DFT results

formula, space group, method, remark, result
Hf2MoO6, "P-1, no. 2", the RPA on the spins' coupling (on r²SCAN+U's orbitals), -, lead of parallel spins by the RPA 0.0 meV per magnetic atom
Fe2HLaO5Sr, "P4/mmm, no. 123", the RPA on the spins' coupling (on r²SCAN+U's orbitals), -, lead of parallel spins by the RPA -315 meV per magnetic atom
Fe6La4O15, "Cm, no. 8", the RPA on the spins' coupling (on r²SCAN+U's orbitals), -, lead of parallel spins by the RPA -162 meV per magnetic atom
Cl5FeW, "Ama2, no. 40", the RPA on the spins' coupling (on r²SCAN+U's orbitals), -, lead of parallel spins by the RPA -217 meV per magnetic atom
Cr2F9InO3W2, "R32, no. 155", the RPA on the spins' coupling (on r²SCAN+U's orbitals), -, lead of parallel spins by the RPA -37 meV per magnetic atom
Br2Co2O5Sr3, "Ccce, no. 68", the RPA on the spins' coupling (on r²SCAN+U's orbitals), -, lead of parallel spins by the RPA -226 meV per magnetic atom
AgInMn2Te4, "I-42m, no. 121", the RPA on the spins' coupling (on r²SCAN+U's orbitals), -, lead of parallel spins by the RPA -27 meV per magnetic atom; coupling across one anion by the RPA -6.8 meV
VOF (vanadium(III) oxyfluoride), "P2_1, no. 4", the RPA on the spins' coupling (on r²SCAN+U's orbitals), -, lead of parallel spins by the RPA -68 meV per magnetic atom
BaFe2O3(OH)2·7H2O, "P-1, no. 2", the RPA on the spins' coupling (on r²SCAN+U's orbitals), -, lead of parallel spins by the RPA -251 meV per magnetic atom
La4MgMo2O12, "P-1, no. 2", the RPA on the spins' coupling (on r²SCAN+U's orbitals), -, lead of parallel spins by the RPA -3 meV per magnetic atom
K2Na4Co2O5, P42/mnm, the RPA on the spins' coupling (on r²SCAN+U's orbitals), -, lead of parallel spins by the RPA -74 meV per magnetic atom
LiMnRbTe2, "I-4m2, no. 119", the RPA on the spins' coupling (on r²SCAN+U's orbitals), -, lead of parallel spins by the RPA -42 meV per magnetic atom; coupling across one anion by the RPA -10.4 meV
Fe3O3(OH)3·H2O, "P2_1, no. 4", the RPA on the spins' coupling (on r²SCAN+U's orbitals), -, lead of parallel spins by the RPA -168 meV per magnetic atom
La2NiMnO6, P-1, the RPA on the spins' coupling (on r²SCAN+U's orbitals), -, lead of parallel spins by the RPA -61 meV per magnetic atom
VTe (vanadium monotelluride), "P6_3/mmc, no. 194", the RPA on the spins' coupling (on r²SCAN+U's orbitals), -, lead of parallel spins by the RPA -140 meV per magnetic atom
BrCoO3Sr2, "P2_1/m, no. 11", the RPA on the spins' coupling (on r²SCAN+U's orbitals), -, lead of parallel spins by the RPA -210 meV per magnetic atom
Cr6La6O17, "C2, no. 5", the RPA on the spins' coupling (on r²SCAN+U's orbitals), -, lead of parallel spins by the RPA -182 meV per magnetic atom
Fe2Fr3NiO6, "P-3, no. 147", the RPA on the spins' coupling (on r²SCAN+U's orbitals), -, lead of parallel spins by the RPA -383 meV per magnetic atom
La2Cu(SeO3)4, P21/c, the RPA on the spins' coupling (on r²SCAN+U's orbitals), too small to rank the orders, lead of parallel spins by the RPA 0.0 meV per magnetic atom
Fe6O8(OH)2·H2O, "C2, no. 5", the RPA on the spins' coupling (on r²SCAN+U's orbitals), -, lead of parallel spins by the RPA -224 meV per magnetic atom
BrFeHO, "C2/m, no. 12", the RPA on the spins' coupling (on r²SCAN+U's orbitals), -, lead of parallel spins by the RPA -4 meV per magnetic atom
RbFeO2 (rubidium ferrite), "P2_12_12_1, no. 19", the RPA on the spins' coupling (on r²SCAN+U's orbitals), -, lead of parallel spins by the RPA -328 meV per magnetic atom; coupling across one anion by the RPA -81.9 meV
VO (vanadium monoxide), "Pmmn, no. 59", the RPA on the spins' coupling (on r²SCAN+U's orbitals), -, lead of parallel spins by the RPA -376 meV per magnetic atom
Cr2MnO8, "P-3, no. 147", the RPA on the spins' coupling (on r²SCAN+U's orbitals), too small to rank the orders, lead of parallel spins by the RPA 0.0 meV per magnetic atom